Calculations on W at the Nb position (site 3 of 5) in AsNb2P (C2, #5) (1 out of 16) with r2SCAN yield a substitution energy E_sub of 1.5 eV.
Calculations on a neutral Br-site vacancy (next to 2 K, 3 Rb and 1 Tl) in Br4KRb2Tl (P2/m, #10) (32-atom supercell) with PBEsol yield a net spin magnetic moment per cell of 1 μ_B and a maximum local spin moment of 0.171 μ_B.
Calculations on the (001) surface of RhCo3Ni2Al6 (C2/m) (18.3 Å film) with HSEsol (remark: doubtful: it includes the strain energy of another functional's geometry) yield a surface energy per unit area of 2.2 J m⁻².
With PET-OMat-S (machine-learned potential), we obtain for Pd substituting for Au in AuCuAl (Ama2) (1 in 12) a substitution energy E_sub of -0.7 eV.
With HSE06, we obtain for a neutral P-site vacancy in La2PTe (R3m, #160) (28-atom supercell) an average DOS within approximately ±0.4 eV of the Fermi level of 0.468 states/eV per atom.
Calculations on Ge at the Ga position in CaGa2PdPt (I-4m2, #119) (1 out of 10) with r2SCAN yield a substitution energy E_sub of 0.1 eV.
With rVV10, we obtain for a neutral Te interstitial in Sb6SSe3Te5 (P1) (30-atom cell, from the pure elements) a formation enthalpy of 1.7 eV.
Calculations on beta-cobalt pyrophosphate (1 1 0) (5.0 Å slab) with PBEsol yield a maximum local spin moment of 2.494 μ_B.